Calculated properties

| Crystal | Case | Functional | Remark | Core-level Ru 3d5/2 binding-energy shift (relative to Ru bonded to 10 C in gaseous RuCp2) [eV] | Initial-state part of the Ru 3d5/2 shift (relative to Ru bonded to 10 C in gaseous RuCp2) [eV] | Final-state (screening) part of the Ru 3d5/2 shift (relative to Ru bonded to 10 C in gaseous RuCp2) [eV] |
|---|---|---|---|---|---|---|
| α-cristobalite SiO2(101) with 4.9 single silanols per nm² | Ru atom (in C5H5Ru; bonded to 5 C, and to 2 O of the surface) of the adsorbed product of the step O-H* + RuCp2 → O-Ru(C5H5)* + CpH, coverage 0.61 per nm² | r2SCAN ΔSCF on r2SCAN+rVV10 geometries | not checked against measurements; the product may have lower forms; less sure for a transition metal in a compound | 0.68 | 0.83 | -0.15 |